Calculated properties

According to PET-OMAD-S (machine-learned potential), F₂HNa₃ in C2/m, #12 (-1.6% uniaxial strain parallel to [100]) has a volume of 13 Å³/atom.
According to LDA, AgBiNb₂O₇ in I-4m2, #119 (P = 2.5 GPa) has a volume of 14 Å³/atom.
At the PBEsol level, AlGa₇Zn₄ in Amm2, #38 (same cell size and shape as Au₄Ga₇Al) shows a mean distance to the nearest neighbour of 2.627 Å and a mean distance from the Zn site to its 8 nearest neighbours of 2.636 Å.
At the PBE+SOC level, L21 AlAu₂Mn shows a density of states within about 0.2 eV of the Fermi level of 0.389 states/eV per atom, a mean Fermi velocity of 7.214 10⁵ m/s and a largest spin moment on one atom of 3.723 μB.
At the MEAM (force field) level, hexagonal close-packed nickel (+0.8% uniaxial strain parallel to [1-100]) shows a lowest optical phonon at the zone centre (negative if imaginary) of 156.9 cm⁻¹.
According to PBEsol, Ag3Cu3Sn2 in Pm (+1.6% uniaxial strain along [001], other dimensions held) has a mean distance to the nearest neighbour of 2.749 Å, a shortest distance from Sn to its first shell of neighbours of 2.761 Å and a longest distance from Sn to its first shell of neighbours of 3.074 Å.
According to PBEsol, Ga₅InN₆ in Cm, #8 (+3% axial strain along [100] at fixed cross-section) has an electron effective mass of 0.12 m_e.
At the revTPSS level, AlB₂N₃ in Cmcm, #63 (P = 2 GPa) shows a calculated smallest direct gap of 2.724 eV.
At the PET-OMat-S (machine-learned potential) level, In4P2AsSb in Pmm2 shows a volume of 30 Å³/atom.
According to PBE, NbW₂ in I4/mmm, #139 (biaxially strained by -1.6% in the (001) plane) has a density of states within about 0.2 eV of the Fermi level of 0.419 states/eV per atom, an energy relative to the unstrained cell of 13.30 meV/atom and a mean in-plane stress, positive in tension of -7.974 GPa.
At the PBE+D3(BJ) level, ScNbS4 in P-6m2 shows a density of states within about 0.2 eV of the Fermi level of 0.620 states/eV per atom.
According to PBEsol, AlLi₂Tl in Fm-3m, #225 has a density of states within about 0.2 eV of the Fermi level of 0.297 states/eV per atom.
According to PBE, GeHf₄O₁₆SiSn₂ in Pmmm, #47 (+0.5% uniaxial strain parallel to [010]) has a longest distance from Si to its first shell of neighbours of 1.950 Å and a mean transverse strain of -0.087 %.
According to PBEsol, C₆PbSi₅ in Cm, #8 has a lattice constant a of 16.60 Å, a lattice constant b of 3.179 Å, a lattice constant c of 5.523 Å, a density of 5.071 g/cm³, a mean distance to the nearest neighbour of 1.902 Å and a β of the conventional cell of 109.4 °.
At the PBEsol level, O₄SiSn in Cmmm, #65 (biaxially strained by -2% in the (001) plane) shows a lowest optical phonon at the zone centre (negative if imaginary) of 120.5 cm⁻¹, a mean electronic relative permittivity of 4.008 and a long-wavelength refractive index (mean over directions) of 2.002.
According to PBE, Co₈Hf₆Ni₈P₇ in Fm-3m, #225 has a volume of 12 Å³/atom.